First-principles data

PBEsol+SOC gives the (110) surface of MgCoAs [Pnma] (5.0 Å film) an E_vac − E_F of 4.06 eV.